Computed values

Calculations on tetragonal BaTlIn2Pb (I-4m2, no. 119) with r2SCAN yield a D_calc of 7.93 g/cm³, a decomposition energy (negative if stable) of 22 meV per atom, a cohesive energy of 2.78 eV per atom and a total density of states (TDOS) at EF of 0.33 per eV per atom. Calculations on tetragonal LaRhP (I41md, no. 109) with r2SCAN yield a D_calc of 7.35 g/cm³, a decomposition energy (negative if stable) of -21 meV per atom and a total density of states (TDOS) at EF of 0.53 per eV per atom. With r2SCAN+D4, we obtain for hexagonal AlCl3O3 (P63/m, no. 176) a D_calc of 2.20 g/cm³ and a decomposition energy (negative if stable) of 270 meV per atom. With r2SCAN, we obtain for orthorhombic Be2VN3 (Pna21, no. 33) a D_calc of 3.54 g/cm³ and a cohesive energy of 5.52 eV per atom. With r2SCAN, we obtain for monoclinic RbKSnO2 (P21/m, no. 11) a D_calc of 3.66 g/cm³, a decomposition energy (negative if stable) of 44 meV per atom and a cohesive energy of 3.58 eV per atom. With PBE, we obtain for cubic CaPtH3 (Pm-3m, no. 221) a D_calc of 7.56 g/cm³, a decomposition energy (negative if stable) of -15 meV per atom, a cohesive energy of 3.39 eV per atom and a total density of states (TDOS) at EF of 0.14 per eV per atom. With r2SCAN, we obtain for cubic CaMgPb2 (Fm-3m, no. 225) a D_calc of 7.19 g/cm³, a decomposition energy (negative if stable) of 88 meV per atom, a cohesive energy of 2.72 eV per atom and a total density of states (TDOS) at EF of 0.38 per eV per atom. Calculations on orthorhombic CaCoGe2 (Cmcm, no. 63) with PBEsol yield a D_calc of 5.69 g/cm³ and a total density of states (TDOS) at EF of 0.58 per eV per atom. With r2SCAN+rVV10, we obtain for cubic Sr3BiN (Pm-3m, no. 221) a D_calc of 5.74 g/cm³, a decomposition energy (negative if stable) of -176 meV per atom and a cohesive energy of 3.75 eV per atom. Calculations on rhombohedral Mg2CuAl3 (R-3m, no. 166) with r2SCAN yield a D_calc of 3.16 g/cm³, a decomposition energy (negative if stable) of 39 meV per atom, a cohesive energy of 3.11 eV per atom and a total density of states (TDOS) at EF of 0.38 per eV per atom. Calculations on LiAgBr2 (P4/mmm) with r2SCAN yield a D_calc of 4.93 g/cm³, a decomposition energy (negative if stable) of 22 meV per atom and a cohesive energy of 2.85 eV per atom. Experimentally, DyAlO3 (perovskite, Pnma) has a density of 7.702 g/cm³ (from unit-cell volume). Calculations on hexagonal dysprosium aluminate (DyAlO3) (P63/mmc, no. 194) with r2SCAN yield a D_calc of 6.71 g/cm³ and a decomposition energy (negative if stable) of 123 meV per atom.